DFT results

We ran TM on a neutral interstitial O atom in BaPtSnGe2 (I4mm) (25-atom simulation cell) and found that its density of states within about 0.4 eV of the Fermi energy is 0.355 states/eV per atom.
We ran DFT-HSE06 on a neutral missing Pd atom in MgZrPd2 (P4/mmm) (32-atom simulation cell) and found that its density of states within about 0.4 eV of the Fermi energy is 0.537 states/eV per atom.
When Au on the Mg site in MgAg2GeO4 (I-4) (1/4 substitution) is calculated with r2SCAN+D3(BJ)-ATM, the calculated maximum gap around the Fermi energy is 0.640 eV and the calculated HOMO-LUMO energy gap ΔE_HL is 0.035 eV.
When La on the Y site in YF3 (P-3c1) (1/6 substitution) is calculated with DFT-HSE06, the calculated maximum gap around the Fermi energy is 9.898 eV and the calculated HOMO-LUMO energy gap ΔE_HL is 9.898 eV.
We ran DSH on MgCdSe2 (I-42d) and found that its calculated band gap E_g is 3.1 eV.
When Cs3La3Te5S (Cm) is calculated with DFT-PBEsol, the volume per atom is 40 Å^3/atom.
We ran DFT-PBEsol on SrIr2In9 (P6/mmm) and found that its density of states within about 0.4 eV of the Fermi energy is 0.298 states/eV per atom.
We ran HSE06+D3(BJ) on a 2D sheet of Mo2ReS5Te (Cm) (2 layers thick) (remark: doubtful) and found that its work function Φ is 4.8 eV.